First-principles data

elementary step AlH(N(CH3)3)* → Al(N(CH3)3)* + H* over Ir(111) by RPBE//rev-vdW-DF2 (remark: this method puts whole depositions too far uphill; a bond is so stretched that an adsorbate may be little more than its pieces) -> reaction energy (each species adsorbed separately) -0.01 eV
the reaction CH2CNCH* → CH2CNC* + H* on Al-terminated RuAl(100) by optB88-vdW//rev-vdW-DF2 (remark: the same calculation in rev-vdW-DF2 missed its lab check; the program warned about an electronic state; the barrier may be far too high, as the path may not begin at the reactant's lowest pose) -> activation barrier from the adsorbed reactant 1.40 eV